Simulation summary

- Al_Mo defect 3.1 Å beneath the Si-terminated surface of tetragonal MoSi2(112): RPBE on rescaled rev-vdW-DF2 geometries (remark: the same calculation in rev-vdW-DF2 missed its lab check on pure metals) substitution energy (Al taken from solid Al, Mo returned to solid Mo) 2.50 eV, segregation energy (from the like site 5.0 Å deep, negative if this site is favored) -0.28 eV
- substitutional F at the Si site 4.9 Å below the Ni/Si-terminated NiSi(111) surface, axes b < a < c: BEEF-vdW on rescaled rev-vdW-DF2 geometries (remark: the same calculation in rev-vdW-DF2 missed its lab check on pure metals) substitution energy (F taken from gaseous HF minus ½ H2, Si returned to solid Si) 2.61 eV